Computed values

* uncovered (100) face of copper, Cl atom (bonded to 4 Cu of the surface; one of 2 alike) of reacted Cl2 (split into 2 × Cl (on Cu)), coverage 0.99 per nm²: r2SCAN on r2SCAN+rVV10 geometries (remark: other products may be lower) ground-state Bader charge of Cl -0.57 e, Bader atomic charge q(Cl) in the core-hole final state, hole charge counted -0.05 e, adsorbate's uptake of Bader electrons in response to core ionisation (overstates the charge transfer) 0.51